Sn₂AlInBa₃ (Imm2, orthorhombic); r2SCAN; elastic stiffness constant C44 16.7 GPa; elastic stiffness constant C55 15.9 GPa; elastic stiffness constant C66 28.1 GPa